DFT results

We ran r2SCAN+rVV10 on ZrCl4 on clean β-Si3N4(0001) (coverage 0.67 per nm², intact) (remark: not checked against measurements; the surface is metastable, as it has a lower form) and found that its adsorption energy (negative if bound) is -5.88 eV.
When AlCl3 on amorphous SiO2 carrying OSiMe3 and OH at 2.1 and 2.1 per nm², respectively (coverage 0.69 per nm², intact) is calculated with RPA@PBEsol//r2SCAN+rVV10 (remark: not checked against measurements; distant slab atoms move, so it may depend on the cell's size; one small patch, and a learned potential made the glass; counts from the monomer, though the vapour can be largely dimers; the surface is metastable, as it has a lower form), the adsorption energy (negative if bound) is -1.43 eV.
We ran rev-vdW-DF2 on Ru(C2H5)Cp(CO)2 adsorbed on Ru(0001) precovered with 7.5 H per nm² (1.59 nm² cell) (remark: this method missed its lab check on clean surfaces) and found that its adsorption energy (negative if bound) is -2.60 eV and its change in adsorption energy from the clean surface (positive if weaker) is 0.21 eV.
When acetylacetone (enol) adsorbed on amorphous Al2O3 with 7.2 OH per nm² (coverage 0.90 per nm², intact) is calculated with RPBE-D3//r2SCAN+rVV10 (remark: not checked against measurements; one small patch, and a learned potential made the glass; the surface is metastable, as it has a lower form), the adsorption energy (negative if bound) is -1.24 eV.
We ran HSE06-D3//r2SCAN+rVV10 on CF4 on Si(100)-(2×1) with each dimer atom capped by a single H (coverage 0.85 per nm², intact) (remark: not checked against measurements) and found that its adsorption energy (negative if bound) is -0.14 eV.
When benzotriazole adsorbed on fluorinated monoclinic HfO2(-111), with 18.3 F per nm² (coverage 0.76 per nm², intact) is calculated with RPBE-D3//r2SCAN+rVV10 (remark: not checked against measurements; the surface is metastable, as it has a lower form; a bond of the surface opens), the adsorption energy (negative if bound) is -0.90 eV.
When (3-dimethylaminopropyl)dimethylindium adsorbed on bare β-Ga2O3(010) (coverage 0.73 per nm², intact) is calculated with HSE06-D3//r2SCAN+rVV10 (remark: not checked against measurements; partly dissociated, with a bond stretched by over 18%; the surface is metastable, as it has a lower form; at best metastable, as a reacted form is lower in r2SCAN+rVV10), the adsorption energy (negative if bound) is -3.25 eV.
When SiMe3(OH) adsorbed on bare Mo(110) (coverage 0.89 per nm², intact) is calculated with r2SCAN+rVV10 (remark: this method missed its lab check), the adsorption energy (negative if bound) is -1.16 eV.
We ran r2SCAN+rVV10 on Si2Cl6 bound to hydroxylated monoclinic ZrO2(-111), areal density of bridging OH 4.5/nm² (coverage 0.75 per nm², intact) (remark: not checked against measurements; partly dissociated, with a bond stretched by over 18%; a bond of the surface opens) and found that its adsorption energy (negative if bound) is -2.53 eV.